trigonal WMoS3Se (P3m1), +0.8% biaxial strain in the (0001) plane by PBE+D3(BJ) → strain perpendicular to the (0001) plane -0.268 %
Cd7S5Se2 (R3m), -1.5% biaxial strain in the (0001) plane by PBE → strain perpendicular to the (0001) plane 1.257 %
trigonal RuCoNiSi6 (P3m1), +2% biaxial strain in the (0001) plane by PBEsol → strain perpendicular to the (0001) plane -1.471 %
2H-tungsten diselenide, -0.8% biaxial strain in the (0001) plane by PBE+D3(BJ) → strain perpendicular to the (0001) plane 0.321 %
GdInN2 (R-3m), +2% biaxial strain in the (0001) plane by PBE → strain perpendicular to the (0001) plane -1.251 %
dhcp Al (P63/mmc), +1% biaxial strain in the (0001) plane by PBE → strain perpendicular to the (0001) plane -0.411 %
rhombohedral ZrTiN2 (R-3m), -1.2% biaxial strain in the (0001) plane by PBE → strain perpendicular to the (0001) plane 0.974 %
β-InSe (P63/mmc), -4.5% biaxial strain in the (0001) plane by PBE+D3(BJ) → strain perpendicular to the (0001) plane 2.668 %
trigonal HfReS2Se2 (P3m1), +3% biaxial strain in the (0001) plane by PBE+D3(BJ) → strain perpendicular to the (0001) plane -0.770 %
MgS (P63mc), +1.2% biaxial strain in the (0001) plane by LDA → strain perpendicular to the (0001) plane -1.181 %
trigonal GaAlNAs (P3m1), -1% biaxial strain in the (0001) plane by PBEsol → strain perpendicular to the (0001) plane 0.523 %
rhombohedral In3AlAs4 (R3m), -1.5% biaxial strain in the (0001) plane by PBE → strain perpendicular to the (0001) plane 0.830 %
Nb4S5Se3 (P3m1), +3% biaxial strain in the (0001) plane by r2SCAN+D3(BJ) → strain perpendicular to the (0001) plane -1.310 %
rhombohedral HgZnSeTe (R3m), +2.4% biaxial strain in the (0001) plane by PBE → strain perpendicular to the (0001) plane -1.568 %
rhombohedral yttrium orthoaluminate (R-3c), +2% biaxial strain in the (0001) plane by PBE → strain perpendicular to the (0001) plane -0.901 %
rhombohedral HfTi6C7 (R-3m), -1.5% biaxial strain in the (0001) plane by PBE → strain perpendicular to the (0001) plane 0.846 %
TaMoS2Se2 (P-6m2), -3% biaxial strain in the (0001) plane by PBE+D3(BJ) → strain perpendicular to the (0001) plane 0.954 %
rhombohedral TiSn3S7Te (R3m), +0.75% biaxial strain in the (0001) plane by PBE → strain perpendicular to the (0001) plane -0.457 %
trigonal Ta3Mo2CrN6 (P3m1), -0.5% biaxial strain in the (0001) plane by PBEsol → strain perpendicular to the (0001) plane 0.242 %
rhombohedral Fe4GeSi3 (R3), +2% biaxial strain in the (0001) plane by PBEsol → strain perpendicular to the (0001) plane -1.173 %
4H-ZnS (P63mc), -0.8% biaxial strain in the (0001) plane by PBEsol → strain perpendicular to the (0001) plane 0.520 %
hexagonal boron nitride (P-6m2), +1% biaxial strain in the (0001) plane by rev-vdW-DF2 → strain perpendicular to the (0001) plane -0.046 %
rhombohedral Ga4AsSb3 (R3m), +1.5% biaxial strain in the (0001) plane by PBEsol → strain perpendicular to the (0001) plane -0.801 %
trigonal TaVN2 (P3m1), -1% biaxial strain in the (0001) plane by PBE → strain perpendicular to the (0001) plane 0.807 %